DFT results

Ag atom inserted into amorphous HfO2, in charge state 0, mean value across supercells by r2SCAN meta-GGA (remark: a learned potential made the glass) → Ag Bader charge, initial configuration of migration 0.17 e, net spin moment at the start of migration 1 μB, distance from Ag to its nearest atom at the start of migration 2.31 angstrom, glass strain energy at the initial minimum of the migration path 0.72 eV
wurtzite OZn (P63mc), In–Ag defect pair (In_Zn–Ag_Zn), charge 0, atom: Ag with 4 O at 2.25 to 2.37 Å, part of the defect by r2SCAN meta-GGA → QTAIM atomic charge of Ag in the ground state 0.55 e